Calculated properties

r2SCAN ΔSCF on r2SCAN+rVV10 geometries run on Pd(111) (clean surface), surface Pd atom (bonded to H and 9 Pd; level with the adsorbate-free surface's top heavy atom; one of 3 alike) beside the adsorbed product of the step H2O → OH* + H* (H2O dissociates at a bond to H), coverage 0.95 × 10¹⁴ cm⁻² (remark: the product may have lower forms) finished: Pd 3d5/2 BE (vs. EF, one-point calibration to experiment) = 335.07 eV, EB(Pd 3d5/2) − EB(substrate Pd 3d5/2) = -0.02 eV, initial-state term of ΔEB(Pd 3d5/2) relative to the substrate line = -0.27 eV, final-state component of the Pd 3d5/2 CLS (referenced to the substrate line) = 0.25 eV